Calculated properties

Q: What does ωB97M-V//r2SCAN+rVV10 with a CCSD(T) cluster correction give for the etch step (*O)3Si(OH) + HF(g) + H2O(g) → (*O)2SiF(OH) + *OH + H2O(g) (HF breaking the Si-O back bond, with H2O as the proton's relay) on OH-covered amorphous SiO2 (4.1 nm⁻²) (site with one Si atom initially bonded to four O atoms (1.60, 1.63, 1.64, 1.64 Å), 1.45 nm² surface cell) (remark: r2SCAN+rVV10 missed its lab check on barriers; a better way to the gas may need less; a higher saddle may lie on the way; one patch of a glass that a learned potential made; one site of one small amorphous model; the surface is metastable, as it has a lower form)?
A: The effective barrier including desorption, defined as the largest rise from any state to a later state is 1.26 eV.